compound	symmetry	system	functional	remark	result
hydroxylated (1̄11) surface of monoclinic ZrO₂ with 4.5 bridging OH groups per nm²	-	surface Zr atom (bonded to 6 O, and to C of the adsorbate; 1.2 Å below the adsorbate-free surface's top heavy atom) beside the adsorbed product of the step O-Zr(NMe2)3* → O-Zr(NMe2)(NMeCH2)* + HNMe2 (earlier: Zr(NMe2)4 binds at O-H and loses NMe2 as HNMe2), at a coverage of 0.75/nm²	r2SCAN on r2SCAN+rVV10 geometries	the product may have lower forms	atoms-in-molecules (AIM) charge on Zr in the ground state 2.60 e; Bader charge on core-ionised Zr, counting the hole's positive charge 2.58 e
beta-gallium oxide	C2/m	Zr-H pair (Zr_{Ga}–Hᵢ), charge 0, on the Ga site with 6 O at 1.94 to 2.07 Å, atom: Zr with 1 H at 2.03 Å and 6 O at 2.05 to 2.29 Å, part of the defect	r2SCAN	-	QTAIM atomic charge of Zr in the ground state 2.59 e
ordered Hf₀.₅Zr₀.₅O₂	Pc	La-H pair (La_{Hf}–Hᵢ), polar orthorhombic phase, Hf and Zr in alternate (001) planes, charge -2, atom: Zr with 7 O at 2.01 to 2.29 Å and 1 H at 2.02 Å, 2.0 Å from the defect	r2SCAN	-	QTAIM atomic charge of Zr in the ground state 2.59 e; Bader charge difference Δq of Zr (defective minus pristine crystal) -0.08 e
baddeleyite-type hafnium oxide	-	Sn-Zr pair (Sn_{Hf}–Zr_{Hf}), charge 0, atom: Zr with 7 O at 2.05 to 2.27 Å, part of the defect	r2SCAN	-	QTAIM atomic charge of Zr in the ground state 2.66 e
IrAl	Pm-3m	Zr migration by the vacancy mechanism, on Al's site, paired with a vacancy of Al	r2SCAN	-	Q_Bader(Zr), lowest-energy state 1.79 e; local magnetic moment on Zr in the most stable configuration 0 μ_B; ground-state relaxation volume 2.5 Å3; shortest Zr–Ir interatomic distance in the most stable configuration 2.65 Å; shortest Zr–Al interatomic distance in the most stable configuration 3.01 Å
zircon-type ZrSiO₄	-	La-vacancy pair (La_{Zr}–Va_{O}), charge +1, atom: Zr with 7 O at 2.05 to 2.41 Å, 2.5 Å from the defect	r2SCAN	-	QTAIM atomic charge of Zr in the ground state 2.73 e; Bader charge difference Δq of Zr (defective minus pristine crystal) -0.02 e
Ru₂Al₃	I4/mmm	vacancy-mediated Zr diffusion, starting from Zr_Ru + V_Ru, lowest-energy pair with Zr moved to the Al site	r2SCAN	-	QTAIM (Bader) net atomic charge of Zr at the saddle point 1.25 e; μ(Zr) at the transition state 0 μ_B; transition-state relaxation volume 16.0 Å3; shortest Zr-Al interatomic distance at the saddle point 2.71 Å; shortest Zr-Ru interatomic distance at the saddle point 2.79 Å
lone zirconium adatom on suspended monolayer 1H-WS₂ with one oxygen dopant replacing an S atom of the upper face	-	landing site when arriving from above	r2SCAN+rVV10	-	Bader charge of Zr 1.51 e; atomic moment of zirconium by Hirshfeld analysis 1.00 μ_B; total spin magnetic moment 2 μ_B; shortest Zr–O interatomic distance 1.93 Å; shortest Zr–S interatomic distance 2.54 Å; shortest Zr–W interatomic distance 2.74 Å
(111)-oriented TiN with one NH on every N site of the next growth layer	-	Zr atom (in C6H18N3Zr; bonded to 3 N, and to 3 N of the surface) of the adsorbed product of the step N-H* + Zr(NMe2)4 → N-Zr(NMe2)3* + HNMe2, at a coverage of 1.08/nm²	r2SCAN on r2SCAN+rVV10 geometries	an idealized termination; the product may have lower forms	atoms-in-molecules (AIM) charge on Zr in the ground state 2.42 e; Bader charge on core-ionised Zr, counting the hole's positive charge 2.25 e; core-hole-induced increase in the adsorbate's Bader electron count (overestimates CT) 0.84
silicon (111) surface with one OH bonded to every outermost atom	-	Zr atom (in Cl3Zr; bonded to 3 Cl, and to 3 O of the surface) of reacted ZrCl4 (split into Cl3Zr (on O) and Cl (with no bond to the surface)), at a coverage of 0.87/nm²	r2SCAN on r2SCAN+rVV10 geometries	an idealized termination; other products may be lower	atoms-in-molecules (AIM) charge on Zr in the ground state 2.50 e